First-principles data

Pt3Ni3P2 in P-4m2 by PET-OMat-S (machine-learned potential) (remark: without LO-TO splitting) → top optical phonon 278 cm⁻¹
rhombohedral Ba3Mg2CdB3O9F3 in R3 by SevenNet-0 (machine-learned potential) (remark: without LO-TO splitting) → top optical phonon 1241 cm⁻¹